First-principles data

According to hybrid DFT (HSE06), the (11-20) Ba2Ga3Si surface (P-6m2, hexagonal) (8.6 Å film) has a density of states within about 0.2 eV of the Fermi level of 0.437 states/eV per atom.
According to DFT (r2SCAN), the (101) surface of SrNi4In2 (I4/mcm) (11.0 Å film) has a density of states within about 0.2 eV of the Fermi level of 0.807 states/eV per atom.
According to BEEF-vdW, the (110) orthorhombic NiGe surface (5.8 Å film) has a density of states within about 0.2 eV of the Fermi level of 0.544 states/eV per atom.
According to hybrid DFT (HSE06), TiVGe (P4/nmm) has a density of states within about 0.2 eV of the Fermi level of 0.416 states/eV per atom.